DFT results

According to r2SCAN, Cu2CoI4 (Fmm2, orthorhombic) (remark: doubtful) has an electron effective mass m* of 1.86 m_0. At the r2SCAN level, PbCd3S4 (Pm, monoclinic) ((001) in-plane biaxial strain of +0.75%) shows an electron effective mass m* of 0.31 m_0. At the PBEsol level, ordered Zr0.5Ti0.5PtSi (P-4m2, tetragonal) shows an electron effective mass m* of 0.50 m_0. According to r2SCAN, beta-TaNO (P21/c) (at 10 GPa) has an electron effective mass m* of 0.80 m_0. According to HSE06, W2RuCo2Si4 (P3m1, trigonal) has an electron effective mass m* of 0.79 m_0. According to HSE06+D3(BJ), C18H10Se4 (P-1) has an electron effective mass m* of 0.61 m_0. At the vdW-DF-cx level, MgInGaSiO6 (R3) shows an electron effective mass m* of 0.30 m_0. At the rVV10 level, C16H4Br4N4 (P-1, triclinic) ((100) in-plane biaxial strain of +3.6%) (remark: doubtful) shows an electron effective mass m* of 2.76 m_0. At the mTASK level, AuScO2 (R-3m, rhombohedral) (with the lattice vectors of AgScO2) shows an electron effective mass m* of 0.60 m_0. At the r2SCAN level, K2LaNb5O15 (P4/mbm) shows an electron effective mass m* of 0.83 m_0. According to r²SCAN+rVV10, C28H22O2S4 (P21/c, monoclinic) has an electron effective mass m* of 2.74 m_0. At the rVV10 level, C6Al2Cl10N2S4 (P-1, triclinic) (+2% strain along the [001] axis, no transverse cell relaxation) shows an electron effective mass m* of 1.99 m_0.